{"formula": "MgLa2Co2 intermetallic", "sg": "No. 127", "case": "(100) slab, 10.9 Å thick film", "xc": "rVV10", "work function φ [eV]": 2.56}